Calculated properties

CaCdMn₈As₄ (P2/m, #10) was studied in r²SCAN (remark: doubtful: the cells may be in different spin or electronic states, so their differences needn't come from the stated change), where its average distance from the Cd site to its 6 nearest neighbors equals 3.046 Å.

Within r²SCAN, SnCd5S3TeSe2 (Cm) is found to have an average distance from the Cd site to its 6 nearest neighbors of 2.843 Å.

Within PBEsol, Cd₃Sn₂Se₂Te₃ (C2/m, #12) is found to have an average distance from the Cd site to its 6 nearest neighbors of 2.943 Å.